Calculated properties

[HSE06 hybrid DFT] Ta3Mo5(100) (space group #107), 11.2 Å thick film (remark: doubtful: it includes the strain energy of another functional's geometry): γ_surf = 3.14 J m⁻²
[r2SCAN meta-GGA] IrGe (space group Pnma), (100) surface, 11.1 Å film: E_vac − E_F = 4.85 eV
[HSE06 hybrid DFT] Zr3GeO (space group #63): theoretical E_g = 0.00 eV
[HISS] Fe3Al2(100) (space group #43), 6.4 Å thick film: theoretical E_g = 0.00 eV
[r2SCAN meta-GGA] Co2Hf3Si4(110) (space group #12), 7.1 Å thick film: theoretical E_g = 0.00 eV
[r2SCAN+D3(BJ)+SOC] La2Y2BiSb (space group #74): atomic volume = 31.5 A^3/atom
[LDA (VWN)] Pb6S5Se (space group #164): theoretical widest band gap in the vicinity of the Fermi level = 0.295 eV, theoretical electronic gap between occupied and empty levels = 0.295 eV
[r2SCAN meta-GGA] NiSiP2(11-20) (space group #156), 5.2 Å thick film: DOS within ~0.2 eV of E_F = 0.322 states/eV per atom
[DFT (PBEsol)] HfZrGa2 (space group C2), neutral Ga vacancy (next to 2 Ga, 5 Hf and 2 Zr), 32-atom cell: DOS within ~0.4 eV of E_F = 0.672 states/eV per atom
[bond-order (force field)] Cd5ZnTe6(10-10) (space group #157), 6.8 Å thick film: γ_surf = 0.58 J m⁻²
[HSE06 hybrid DFT] SnGe2Si9 (space group #8), substitutional Pb on the Sn site (PbSn), substituted fraction x = 1/4 (remark: doubtful: it includes the strain energy of another functional's geometry): substitution energy = 0.74 eV
[r2SCAN meta-GGA] LaC8 (space group P6/mmm): formation enthalpy = -0.18 eV/atom
[HSEsol] PtNi3Cu2Al4 (space group #156), substitutional Cd on the Al site (CdAl) (next to 3 Al, 2 Ni and 3 Pt), substituted fraction x = 1/16: DOS within ~0.4 eV of E_F = 0.354 states/eV per atom
[HISS] ZnSiO3 (space group Pnc2): theoretical E_g = 6.00 eV
[HSE06 hybrid DFT] Nb6CN2 (space group P-31m), (10-10) surface, 13.8 Å film: DOS within ~0.2 eV of E_F = 0.462 states/eV per atom
[optB88-vdW] BaCa2P2(10-11) (space group #164), 14.5 Å thick film (remark: doubtful: it includes the strain energy of another functional's geometry): γ_surf = 0.60 J m⁻²
[HSE06 hybrid DFT] Ge4S2SeTe (space group R3m), neutral Se-on-Te antisite, 32-atom cell: theoretical widest band gap in the vicinity of the Fermi level = 0.589 eV, theoretical electronic gap between occupied and empty levels = 0.589 eV
[HISS] NaTmS2O8 (space group P21/m), (010) surface, 3.4 Å film: theoretical E_g = 4.69 eV
[DFT (PBEsol)] Mg5Ag2Zn (space group #55), substitutional Ni on the Zn site (NiZn), substituted fraction x = 1/4: substitution energy = -0.08 eV
[DFT (PBEsol)] Ru4Cu3O12 (space group #204), substitutional Sn on the Ru site (SnRu), 25% Sn-doped: DOS within ~0.4 eV of E_F = 0.624 states/eV per atom
[r2SCAN meta-GGA] VHf2NbO8 (space group Cmm2), neutral Hf vacancy (site 2 of 2), 24-atom cell, from the pure elements (remark: doubtful: it includes the strain energy of another functional's geometry): defect formation energy = 8.88 eV
[SevenNet-0 (machine-learned potential)] AlTiTaO6(100) (space group #102), 6.9 Å thick film: γ_surf = 0.92 J m⁻²
[r2SCAN+D4] Cu3InSe4(100) (space group #121), 8.4 Å thick film (remark: doubtful: it includes the strain energy of another functional's geometry): γ_surf = 0.87 J m⁻²
[r2SCAN+D3(BJ)] TaSn3S2Se6 (space group P3m1), neutral Ta vacancy, 48-atom cell: DOS within ~0.4 eV of E_F = 0.204 states/eV per atom